| Crystal | Space group | Case | Functional | Frequency below which heat is carried (50%) [cm-1] | Frequency below which heat is carried (90%) [cm-1] |
|---|---|---|---|---|---|
| Fe2K3Se4 | Pnma, orthorhombic | at a temperature of 300 K | r²SCAN+rVV10 | 29 | 100 |
| Sr2BiRuO6 | P21/c | at 300 K | r2SCAN | 63 | 405 |
| GaKPH | P3m1, trigonal | at a temperature of 300 K | r2SCAN | 68 | 133 |
| Cr4GaNiS8 | F-43m, cubic | at a temperature of 600 K | r2SCAN | 64 | 158 |
| half-Heusler SnNiTh | - | at a temperature of 600 K | r2SCAN | 61 | 106 |
| nickel | - | at a temperature of 600 K | r2SCAN | 172 | 233 |
| TaCuO3 | C2/m, monoclinic | at a temperature of 300 K | r2SCAN | 33 | 160 |
| Sn3Ca2O8 | C2/m, monoclinic | at a temperature of 600 K | r2SCAN | 67 | 172 |
| Ga2SrP2 | R-3m, rhombohedral | at a temperature of 300 K | r2SCAN | 76 | 134 |
| Rb4LaCe3S8 | R-3m | at 300 K | r²SCAN+rVV10 | 49 | 99 |
| BaFe2P4O14 | C2/c, monoclinic | at a temperature of 300 K | r²SCAN+U | 66 | 256 |
| sodium chloride | - | at a temperature of 300 K | r2SCAN | 91 | 144 |
| Ga3AlP4 | I-42m | at 300 K | r2SCAN | 55 | 106 |
| RhFeMgO4 | P4122, tetragonal | at a temperature of 300 K | r²SCAN+U | 72 | 121 |
| ZnSr2AsP | Cmc21, orthorhombic | at a temperature of 300 K | r²SCAN+rVV10 | 45 | 128 |
| AgCrTe2 | R3m | at 300 K | r²SCAN+rVV10 | 17 | 109 |